α-quartz silicon dioxide, As_{Si}–Sn_{Si} pair, 0 charge state, S = 1/2, symmetry close to C1 | DFT-HSE06 (remark: this charge is never the stable one) | net spin on all the As atoms 0.43 electrons | net spin on all the O atoms 0.55 electrons | net spin on all the Si atoms 0.02 electrons | net spin on all the Sn atoms 0.00 electrons
zinc-blende GaAs (F-43m), Ga on As's site next to Si on As's site, charge +1, spin 1, about Cs symmetry | PBEsol on HSE06 geometries (remark: the ground state is unsure; a mean over unlike nuclei or directions; not a gapped ground state in this method) | net spin on all the As atoms 0.87 electrons | net spin on all the Ga atoms 1.13 electrons | net spin on all the Si atoms 0.01 electrons
wurtzite gallium(III) nitride, As_{N}–Fe_{Ga} pair, +1 charge state, spin-2, near-C_3v symmetry | PBEsol on HSE06 geometries (remark: may be spin-contaminated) | net spin on all the As atoms -0.05 electrons | net spin on all the Fe atoms 3.13 electrons | net spin on all the Ga atoms 0.18 electrons | net spin on all the N atoms 0.74 electrons